{"formula": "a-SiO2 with 1.4 free OH/nm²", "case": "one impact of a neutral 25 eV Kr atom, impacting along the normal, with in-plane distances of 0.34 Å from O (0.6 Å below the surface top) and 1.46 Å from Si (1.2 Å below the surface top), at 0 K", "xc": "r²SCAN+rVV10 on r²SCAN geometries", "remark": "not checked against measurements; a longer run might end differently; one trajectory, not a mean; a learned potential made the glass; too near zero to tell its sign", "net reaction energy of the Kr impact, relaxed slab with Kr and all ejecta at rest, against the untouched slab and free projectile [eV]": -0.23}
{"formula": "MoP", "sg": "P-6m2", "case": "In diffusing by the vacancy mechanism, substitutional on the Mo site, paired with V_Mo", "xc": "r²SCAN", "remark": "not checked against measurements; a structure wasn't relaxed in its final electronic state", "binding energy of the solute–vacancy pair (positive values mean binding) [eV]": 0.39}
{"formula": "gaseous [InBr3]2", "case": "name: indium tribromide dimer", "xc": "G0W0@ωB97X-D3(BJ)//ωB97X-D3(BJ)", "remark": "not checked against measurements", "binding energy of occupied level 2, counted from the highest, with levels of like energy grouped [eV]": 11.2, "binding energy of occupied level 3, counted from the highest, with levels of like energy grouped [eV]": 11.4, "binding energy of occupied level 4, counted from the highest, with levels of like energy grouped [eV]": 12.1, "binding energy of occupied level 5, counted from the highest, with levels of like energy grouped [eV]": 12.2, "binding energy of occupied level 6, counted from the highest, with levels of like energy grouped [eV]": 12.9, "binding energy of occupied level 7, counted from the highest, with levels of like energy grouped [eV]": 13.0}
{"formula": "amorphous Al2O3 with 7.2 OH per nm²", "case": "C atom (bonded to H and 2 C; one of 5 alike) of intact adsorbed benzaldehyde, coverage 0.90 per nm²", "xc": "r²SCAN ΔSCF on r²SCAN+rVV10 geometries", "remark": "not checked against measurements; one small patch, and a learned potential made the glass; the surface is metastable, as it has a lower form", "initial-state part of the C 1s shift (relative to C bonded to H and 2 C in gaseous benzaldehyde, a mean over 5 such atoms) [eV]": 0.84}
{"formula": "interstitial O near the Al2O3/Al0.25Ga0.75N(0001) interface", "case": "4.8 Å into the Al0.25Ga0.75N from interface 1, the Ga face, (0001), of Al0.25Ga0.75N against Al2O3, bonded to 2 Al + 2 Ga at charge +2, bonded to 3 Al at charge -2", "xc": "HISS", "remark": "one site in one model; a metastable level in HSE06; includes a wider rearrangement of the stack; the defect moves or rebonds away from this site; the same calculation in HSE06 missed its lab check", "+2/+1 trap level above the Al0.25Ga0.75N valence band edge [eV]": 1.81, "+1/0 trap level above the Al0.25Ga0.75N valence band edge [eV]": 1.39, "0/-1 trap level above the Al0.25Ga0.75N valence band edge [eV]": 4.20, "-1/-2 trap level above the Al0.25Ga0.75N valence band edge [eV]": 2.98}
{"formula": "decomposition step of surface-bound cyclic CH2CH2CH2CH2CH2CH2CHCH to cyclic CH2CH2CH2CHCH2CH2CHCH plus adsorbed H on Rh(100)", "xc": "r²SCAN+rVV10//rev-vdW-DF2", "remark": "not checked against measurements", "reaction energy for separately adsorbed reactants and products [eV]": -0.04}
{"formula": "reaction Ir(C2H4)2(Cp)* → Ir(C2H4)(Cp)* + C2H4* on Ir(211) precovered with 7.7 NH per nm²", "case": "surface cell area 1.82 nm²", "xc": "harmonic transition-state theory on RPBE//rev-vdW-DF2", "remark": "the barrier may be too high, as the path starts above the reactants' lowest state; DFT didn't follow the whole path; may be too fast, as any rise to the separated fragments isn't counted", "common logarithm of the reaction probability per surface collision from the gas phase at 300 °C, layer blocking not included": -31.2}
{"formula": "amorphous InZnO_x (In/Zn = 1/5)", "case": "O atom (bonded to 1 In and 3 Zn; 3.04 Å from the defect) at an O vacancy (charge +2; the missing O was bonded to 2 In and 2 Zn; nearest metals In at 2.4 Å, In at 2.5 Å, Zn at 2.6 Å, Zn at 2.6 Å and Zn at 3.4 Å)", "xc": "LAK on r²SCAN geometries", "remark": "such values missed their lab check; a learned potential made the glass", "C_Q(¹⁷O) [MHz]": 1.68}
{"formula": "SiH3 adsorbed on Ru/Si-terminated CsCl-type RuSi(110) precovered with 6.2 CO per nm²", "case": "0.97 nm² cell", "xc": "r²SCAN+rVV10//rev-vdW-DF2", "remark": "the same calculation in rev-vdW-DF2 missed its lab check on clean surfaces", "formation energy (reference species: SiH4(g), H2(g)) [eV]": -1.24, "ΔΔE_ads vs. clean surface (positive = weaker binding) [eV]": 0.22}
{"formula": "amorphous InZnO_x (In/Zn = 2/1)", "case": "Zn atom (bonded to 5 O; 3.89 Å from the defect) at an O vacancy holding two H (charge +2; as one H on metal and a hydroxyl; the missing O was bonded to 4 In; nearest metals In at 1.9 Å, In at 2.0 Å, In at 2.4 Å, In at 2.6 Å and In at 3.3 Å)", "xc": "r²SCAN", "remark": "not checked against measurements; a learned potential made the glass; includes a lasting rearrangement of the glass; without the cell's charged background, about 0.2 eV higher per unit of positive charge; with the core hole its sign may differ", "initial-state chemical shift of the Zn 1s binding energy from its mean in the defect-free film [eV]": 0.07, "Zn 1s BE shift (initial state only, same atom, defective minus pristine) [eV]": 0.25}
{"formula": "AB-type thermal ALD process for Mo on Mo(321) (A = Mo((CH3)3CN)2(N(CH3)2)2, B = Al(CH3)3)", "case": "doses: 10 Pa for 2 s then 100 Pa for 10 s, with 5 s purges", "xc": "a mean-field microkinetic model on r²SCAN+rVV10//rev-vdW-DF2 (worse than guessing on published processes)", "remark": "this model missed its lab check; every site acts as a step edge in the model; the model has no sink for the precursor's carbon, so any that stays limits growth; saturation is unsure, as dense layers rebuild the surface; no growth of Mo, with solid C favoured; that may be false, as this functional puts deposition too far uphill; not yet steady", "net growth per cycle of molybdenum at a deposition temperature of 400 °C [atoms/nm²]": 0.00}
{"formula": "the reactant complex of the gas-phase protolysis GaF3 + (CH3)2NNH2 → Ga(CH3N(CH3)NH)F2 + HF", "case": "singlet", "xc": "ωB97M-V//ωB97X-D3(BJ)", "remark": "not checked against measurements", "enthalpy at 298 K with respect to the infinitely separated reactants [kJ/mol]": -178.8}
{"formula": "Al(EtCp)(CH3)2 adsorbed on Al-terminated Ni2Al3(10-11)", "xc": "detailed balance with unit sticking on optB88-vdW//rev-vdW-DF2", "remark": "the same calculation in rev-vdW-DF2 missed its lab check on binding energies; an adsorbate's ring lies on the surface, and has nearly left its metal", "log10 of the desorption rate constant in s⁻¹ at 200 °C": -2.8, "log10 of the desorption rate constant in s⁻¹ at 300 °C": 0.9, "log10 of the desorption rate constant in s⁻¹ at 400 °C": 3.6}
{"formula": "amorphous InZnO_x (In/Zn = 5/1)", "case": "O atom (neighbours In at 2.11 Å (which has 5 O), In at 2.12 Å (5 O), In at 2.23 Å (6 O), In at 2.27 Å (6 O); 3.8 Å from the defect) at an O vacancy (charge +2; the missing O was bonded to 3 In; nearest metals In at 1.9 Å, In at 2.1 Å, In at 3.0 Å, In at 3.6 Å and In at 3.7 Å), broadening = 1 eV, energy calibrated to expt. ZnO peak", "xc": "LAK with a full core hole on r²SCAN geometries", "remark": "not checked against measurements; a learned potential made the glass; includes a lasting rearrangement of the glass", "X-ray absorption cross-section σ at O K-edge peak 1 of 3 [Mb]": 1.00, "oxygen K-edge photoabsorption cross section at peak 2 of 3 [Mb]": 0.69, "peak absorption cross section σ_peak at the oxygen K edge (3rd peak out of 3) [Mb]": 0.42}
{"formula": "bare β-Si3N4(0001)", "case": "N atom (bonded to 2 H and N) of intact adsorbed N2H4, coverage 0.67 per nm²", "xc": "HSE06 ΔSCF on r²SCAN+rVV10 geometries", "remark": "its lab check passed, but had no case like this; the surface is metastable, as it has a lower form", "N 1s core ionization energy (relative to the vacuum level of the surface with no adsorbate, calibrated using one experimental peak) [eV]": 406.44, "N 1s binding energy shift relative to the substrate peak [eV]": 3.78}
{"formula": "wurtzite-phase Al0.67Sc0.33N(0001) layer between two molybdenum (110) contacts held at the same potential", "case": "8 cation planes thick, ordered alloy with zigzag chains of the rarer cation, bcc Mo strained to fit the film, abrupt single-domain model, with 1/3 N added for each outermost cation at its top interface, polarized toward the top interface", "xc": "LDA on r²SCAN+rVV10 geometries", "remark": "the same calculation in HSE06 missed its lab check", "Schottky barrier for electrons Φ_Bn (P away from the contact) [eV]": 0.78, "n-type Schottky barrier with polarisation pointing towards the interface [eV]": 1.25, "Φ_p (P pointing away from the interface) [eV]": 2.03, "p-type SBH (polarization into the interface) [eV]": 1.56}
{"formula": "amorphous Ga-Zn oxide (Ga:Zn = 1:1)", "case": "O atom (bonded to 3 Ga and 1 Zn; 3.11 Å from the defect) at an O vacancy (charge 0; the missing O was bonded to 2 Ga and 1 Zn; nearest metals Ga at 1.5 Å, Ga at 1.7 Å, Ga at 3.5 Å, Ga at 3.6 Å and Zn at 3.6 Å)", "xc": "r²SCAN", "remark": "not checked against measurements; a learned potential made the glass; includes a lasting rearrangement of the glass; with the core hole its sign may differ", "initial-state chemical shift of the O 1s binding energy from its mean in the defect-free film [eV]": 1.12, "O 1s BE shift (initial state only, same atom, defective minus pristine) [eV]": -0.13}
{"formula": "Pb2ZrTiO6", "sg": "R3m", "case": "Ag on Pb's site, on the 3a site with 9 O neighbours at a mean 2.77 Å", "xc": "HSE06", "d_NN(Ag–O) at q = +1 [angstrom]": 1.98, "off-centre displacement of the Ag atom at charge +1 [angstrom]": 1.41, "d_NN(Ag–O) at q = -1 [angstrom]": 2.56, "off-centre displacement of the Ag atom at charge -1 [angstrom]": 0.19, "d_NN(Ag–O) at q = -2 [angstrom]": 2.59, "off-centre displacement of the Ag atom at charge -2 [angstrom]": 0.13}
{"formula": "amorphous oxide with a metal composition of In:Ga:Zn = 3:1:1", "case": "In atom (neighbours O at 2.10, 2.14, 2.17, 2.19, 2.35 and 2.43 Å; nearest metal Ga at 2.87 Å; 2.62 Å from the defect) at interstitial H (charge +1; as a hydroxyl; nearest metals Zn at 2.3 Å, In at 2.6 Å, In at 2.6 Å, In at 2.6 Å and In at 3.0 Å)", "xc": "r²SCAN ΔSCF", "remark": "not checked against measurements; a learned potential made the glass; the structure isn't a minimum in HSE06; includes a lasting rearrangement of the glass; without the cell's charged background, about 0.2 eV higher per unit of positive charge", "ΔE_B(In 3d) with respect to the pristine-film In average [eV]": 0.68}
{"formula": "BAs", "sg": "F-43m", "case": "substitutional N on the As site at the As-core 30° Shockley partial, Burgers vector 1/6⟨112⟩, line along ⟨110⟩, glide plane (111), core structure: glide set, with its core atoms paired along the line, one defect per 13.5 Å of line", "xc": "HSE06 on r²SCAN geometries", "remark": "the same calculation in r2SCAN missed its lab check in Si; includes the potential of a charged line, which depends on the cell", "defect–dislocation interaction energy at E_F = E_g/2 above the VBM, attraction counted as positive, charge -2 at the core and 0 in bulk [eV]": 2.02}
{"formula": "Co(CO)2 adsorbate on Si-terminated CoSi2(111) bearing 2.7 Co atoms nm⁻²", "case": "surface cell area 1.12 nm²", "xc": "rev-vdW-DF2", "remark": "the program warned about an electronic state", "adsorbate net charge from Bader charge analysis [e]": -0.29, "ΔWF on adsorption [eV]": 0.66, "wavenumber of the stiffest harmonic adsorbate mode [cm^-1]": 1995}
{"formula": "amorphous oxide with a metal composition of In:Ga:Zn = 1:4:1", "case": "O atom (neighbours Ga at 1.86 Å (which has 4 O), Ga at 1.87 Å (4 O), Zn at 2.32 Å (5 O), In at 2.42 Å (4 O); 3.23 Å from the defect) at an O vacancy (charge 0; the missing O was bonded to 1 In and 1 Ga; nearest metals Ga at 1.6 Å, In at 1.7 Å, Ga at 2.8 Å, Zn at 3.0 Å and Ga at 3.7 Å), broadening = 1 eV, energy calibrated to expt. ZnO peak", "xc": "LAK with a full core hole on r²SCAN geometries", "remark": "not checked against measurements; a learned potential made the glass", "X-ray absorption cross-section σ at O K-edge peak 1 of 3 [Mb]": 1.23, "oxygen K-edge photoabsorption cross section at peak 2 of 3 [Mb]": 1.01, "peak absorption cross section σ_peak at the oxygen K edge (3rd peak out of 3) [Mb]": 0.48}
{"formula": "near-interface V_O for SiO2 on polar 4H-SiC faces, model 3", "case": "0.6 Å into the amorphous SiO2 from interface 2, the C face, (000-1), of 4H-SiC against SiO2, at a site bonded to 1 C + 1 Si", "xc": "HSE06", "remark": "one site in one model; one charge is only metastable; not converged with the cell's size; this method missed its lab check; includes rebonding", "ΔQ between the relaxed geometries of charge states +2 and 0 [amu^½ Å]": 12.1}
{"formula": "Si2N2O/Si(001) interface", "case": "Si dangling bond (backed by three Si, a centre of the Pb family) with N in place of the Si near the interface, z = 0.9 Å into Si, with z = 0 at interface 1", "xc": "TASK", "remark": "one site in one model; shallow levels aren't counted; the defect moves or rebonds away from this site", "stable charge state at the Si VBM [e]": 2, "stable charge state at the Si CBM [e]": -1}